Computed values

CaYO2Cl (space group #12), bromine-on-chlorine substitution (Br_Cl), substitution level 1/6 by DFT (PBEsol) -> substitutional energy 0.3 eV
Au-In-Sn compound Au3In2Sn, (010)-oriented film, slab thickness of about 8 Å, indexed in the ordered cell, In atoms nearest the surface replaced with Sb by hybrid DFT (HSE06) (remark: doubtful) -> electronic DOS in a window of about ±0.2 eV centered on the Fermi energy 0.343 states/eV per atom
magnesium silver germanide (Mg4Ag3Ge) (space group #166), neutral germanium-site vacancy (V_Ge), cell size N_atoms = 32 by OFR2 -> electronic DOS in a window of about ±0.4 eV centered on the Fermi energy 0.310 states/eV per atom
La-Ni-Ga compound LaNi2Ga, (10-10)-oriented film, thickness: approx. 11 Å, indexing: ordered cell by vdW-DF2 (remark: doubtful) -> electronic DOS in a window of about ±0.2 eV centered on the Fermi energy 0.723 states/eV per atom
Ti-Re-Pd-Cu compound TiRe3Pd10Cu2 (space group #47) by SevenNet-l3i5 (machine-learned potential) -> ΔE_f 0.1 eV/atom
barium iron silicide (BaFeSi3), (100)-oriented film, slab thickness of about 8 Å, indexed in the ordered cell, Fe atoms nearest the surface replaced with Ni by hybrid DFT (HSE06) -> work function φ 3.3 eV
CuAl2-type Ta2Ni by vdW-DF-cx -> electronic DOS in a window of about ±0.4 eV centered on the Fermi energy 0.916 states/eV per atom
La-Ta-Ru compound LaTa2Ru3 (space group #123), neutral interstitial ruthenium (Ru_i), cell size N_atoms = 24 by hybrid DFT (HSE06) -> electronic DOS in a window of about ±0.4 eV centered on the Fermi energy 0.481 states/eV per atom
Ta-Ir-Ni compound TaIrNi4 (space group #216) by DFT (PBEsol) -> computed VBM–CBM gap 0.0 eV
La2Rh4AuAs3 (space group P-4m2) by r2SCAN+SOC (remark: doubtful: the average over energy may be far from the value at the Fermi level itself, and can even change the other way) -> electronic DOS in a window of about ±0.4 eV centered on the Fermi energy 0.560 states/eV per atom
manganese rhodium telluride (MnRhTe) (space group #216), (110) slab, thickness t = 10.7 Å by PET-OMat-S (machine-learned potential) -> surface energy per unit area 0.8 J m-2
barium iron silicide (BaFe2Si2) (space group #139), (101) slab, thickness t = 3.8 Å by DFT (PBEsol) -> electronic DOS in a window of about ±0.2 eV centered on the Fermi energy 1.139 states/eV per atom, largest atomic spin magnetic moment 1.707 μ_B
zirconium titanium nitride (ZrTiN) (space group #12), (010) slab, thickness t = 7.9 Å by DFT (r2SCAN) -> surface energy per unit area 2.3 J m-2
Zr4InGeN2 (space group #187), (11-20) slab, thickness t = 4.9 Å by DFT (r2SCAN) -> work function φ 3.3 eV
CdO (space group P63mc) by HSE03 -> computed widest band gap in the vicinity of the Fermi level 0.830 eV, computed energy gap between occupied and unoccupied states 0.830 eV [expt.: CdO (phase not stated): band gap = 0.84 eV (low-temperature data where available)]
Ta-Ru compound TaRu5 (space group #15), neutral tantalum-site vacancy (V_Ta), Ru-rich environment, 36 atoms per supercell by DFT (PBEsol) -> defect formation enthalpy ΔH_f 3.3 eV
MgB7 (space group Imma), Hg substituting for B (site 1 of 5), 1 in 28 by hybrid DFT (HSE06) (remark: doubtful: it includes the strain energy of another functional's geometry) -> substitutional energy 7.9 eV
Ti-Pt-In compound Ti2Pt9In (space group #123) by DFT (PBEsol) -> V/N 15 Å³ per atom
scandium indium tin fluoride (ScInSnF6) (space group #143), free-standing 2D crystal, 1-layer by HSE12s (remark: doubtful) -> CBM depth below vacuum 3.4 eV
In3AlSb4 (space group Cm), Sn substituting for Sb (site 7 of 8), 1 in 16 by DFT (PBEsol) -> substitutional energy 0.7 eV
Mg-La-Ni-Ga compound MgLaNi2Ga2 (space group #164), neutral magnesium-site vacancy (V_Mg), cell size N_atoms = 24 by optPBE-vdW -> electronic DOS in a window of about ±0.4 eV centered on the Fermi energy 0.662 states/eV per atom
Ru-Ni-Cu compound RuNi2Cu (space group #123), (110) slab, thickness t = 5.4 Å by DFT (r2SCAN) -> work function φ 4.8 eV
Pt-Cu-Al compound Pt3CuAl6 (space group #156), neutral copper on the aluminum site (Cu_Al) (site 5 of 6), cell size N_atoms = 40 by DFT (r2SCAN) -> mean radial displacement of the defect's first coordination shell (positive outward) -0.021 Å, maximum host-atom displacement Δr_max 0.145 Å
Y8NSe3S3 (space group #166), neutral sulfur-site vacancy (V_S), 30-atom supercell, referenced to the pure elements by DFT (LDA) (remark: doubtful: it includes the strain energy of another functional's geometry) -> defect formation enthalpy ΔH_f 5.2 eV
vanadium cobalt nickel silicide (VCo2NiSi5) (space group #156), germanium-on-silicon substitution (Ge_Si) (site 1 of 5), substitution level 1/20 by DFT (r2SCAN) -> cell parameter a 3.770 Å, c lattice constant 9.443 Å, mean dopant-site bond length (CN = 10) 2.570 Å, relative change in mean atomic volume 0.652 %
KHS (space group Pmc21) by DFT (LDA) -> computed VBM–CBM gap 2.7 eV
lanthanum iridium antimonide (LaIrSb) (space group #157) by DFT (r2SCAN) -> cell parameter a 7.543 Å, c lattice constant 4.234 Å
Ca2Pt7GaP3 (space group I-4m2), neutral Ga-on-Pt antisite (site 1 of 4), 26-atom cell, from the pure elements by DFT (r2SCAN) -> defect formation enthalpy ΔH_f 0.9 eV
potassium sodium thallium oxide (KNaTl2O2) (space group #8), (010) slab, thickness t = 5.3 Å by HISS -> valence band maximum below the vacuum level 3.8 eV
rock-salt gallium(III) nitride (space group #225), scandium-on-gallium substitution (Sc_Ga), substitution level 1/16 by rVV10 -> computed widest band gap in the vicinity of the Fermi level 0.340 eV, computed energy gap between occupied and unoccupied states 0.340 eV [expt.: undoped GaN (wurtzite, P63mc): band gap = 3.4 eV (at Γ)]
lead zirconium selenide (PbZrSe3) (space group #62) by SevenNet-l3i5 (machine-learned potential) -> ΔE_f -1.0 eV/atom
Mg-Ti-Au-Ag compound MgTiAuAg (space group #216), (110) slab, thickness t = 9.1 Å by GAM -> computed VBM–CBM gap 0.0 eV